Computed values

Crystal  Symmetry  Method  Mean atomic volume [A^3/atom]
La2TiNiO6  R-3  PET-OMat-S (machine-learned potential)  12.3